Formula	Space group	Functional	Remark	Enthalpy of formation [eV/atom]
Al₂GaP₃	Immm	r2SCAN-L	doubtful: it includes the strain energy of another functional's geometry	-0.24
AgBi₂F₈	C2/m	WC	-	-2.09
Pd₅Cu₃	P6₃/mcm	DFT (r2SCAN)	-	0.03
Cs₂SnBr₄I₂	I4/mmm	DFT (PBEsol)	-	-1.33
Hf₂TiGeO₈	Cmmm	DFT (LDA)	doubtful: it includes the strain energy of another functional's geometry	-3.20
Bi₃InS₂Te₄	R3m	DFT (r2SCAN)	doubtful: it includes the strain energy of another functional's geometry	-0.34
Mg2HgZn2Te5	I-4m2	PET-OMat-S+D3(BJ) (machine-learned potential)	-	-0.48
V₉S₈	P1	PET-OMat-S (machine-learned potential)	-	-0.92
V₆CuTeSe	P6̄	r2SCAN+SOC	-	-0.02
Pb₃BeSSe₃	Cm	DFT (r2SCAN)	-	-0.63
MgCd₂ZnTe₄	R3m	MACE-MPA-0 (machine-learned potential)	-	-0.58
CuOF	Pna2₁	HSE06+D3(BJ)	-	-0.62